* orthorhombic SiGe (Cmc2_1), Bi on the Ge site (BiGe) (next to 3 Ge and 1 Si), on 1 of 18 sublattice sites: DFT-r2SCAN substitution energy 1.34 eV
* Zr2RuGe2 (P4/mbm): DFT-PBEsol density of states within about 0.4 eV of the Fermi level 0.448 states/eV per atom
* hexagonal BaCuSi(11-20) surface (P-6m2), d_slab = 6.2 Å: DFT-PBEsol density of states within about 0.2 eV of the Fermi level 0.686 states/eV per atom
* tetragonal Ta3Au2(001) surface (I4/mmm), d_slab = 7.6 Å: r2SCAN+SOC density of states within about 0.2 eV of the Fermi level 0.928 states/eV per atom
* HfTaSe (P4/nmm), sheet, 1 layer: vdW-DF3-opt2 work function 4.27 eV
* cubic VMo(110) surface (Fd-3m), d_slab = 12.9 Å: DFT-r2SCAN surface energy 2.92 J/m2
* LaNi2In (P63/mmc), Ba substituting for La, 1 in 8: DFT-PBEsol density of states within about 0.4 eV of the Fermi level 0.713 states/eV per atom
* orthorhombic TiMo11(010) surface (Cmmm), d_slab = 6.6 Å: DFT-PBEsol work function 4.84 eV
* hexagonal SnGe(0001) surface (P6_3/mmc), H-capped slab of thickness 21.2 Å: DFT-PBEsol (remark: doubtful) work function 4.40 eV
* trigonal TiNb3C2P2 (P3m1): DFT-PBEsol density of states within about 0.4 eV of the Fermi level 0.279 states/eV per atom
* NbTi3O8 (Immm): DFT-r2SCAN lattice constant a 5.962 Å, lattice constant b 6.565 Å, lattice constant c 6.612 Å
* tetragonal WCo2Ni (I4/mmm): DFT-HSE06 elastic Debye temperature 486.7 K
* cubic NbCo2Cu(110) surface (Fm-3m), d_slab = 4.1 Å: vdW-DF2 work function 4.18 eV
* tetragonal Sc3PdAg2(110) surface (P4/mmm), d_slab = 9.4 Å: HISS calculated band gap 0.00 eV
* NaSmSe2 (R-3m), (11-20) surface, 8.4 Å film: DFT-PBEsol mean distance to the nearest neighbour 2.839 Å, distance between the film's outermost nuclei 6.418 Å, shortest distance between two atoms 2.787 Å
* A15 Cr3Pt (Pm-3n), Re substituting for Pt, 25% Re: DFT (LDA) density of states within about 0.4 eV of the Fermi level 1.297 states/eV per atom